According to r2SCAN meta-GGA, SrAg2InGe (Imm2, No. 44) has a resistivity times mean free path along worst axis of 21.3 ×10⁻¹⁶ Ω m². According to r2SCAN meta-GGA, BaPd2In9 (P6/mmm, No. 191) has a resistivity times mean free path along worst axis of 22.7 ×10⁻¹⁶ Ω m². According to r2SCAN meta-GGA, SrPdAl6 (P4/mmm) has a resistivity times mean free path along worst axis of 27.4 ×10⁻¹⁶ Ω m². At the r2SCAN meta-GGA level, LaAu2Zn3 (P6/mmm, No. 191) shows a resistivity times mean free path along worst axis of 12.9 ×10⁻¹⁶ Ω m².